Calculated properties

At the hybrid DFT (HSE06) level, V_O+H near the interface of Al₂O₃ and As-terminated In₀.₅Ga₀.₅As(001) (2.8 Å into amorphous Al₂O₃ from interface 1, the upper As-terminated In₀.₅Ga₀.₅As(001) face against Al₂O₃) (remark: one site in one model; shallow levels aren't counted) shows a stable charge across the gap of In0.5Ga0.5As of 1 e.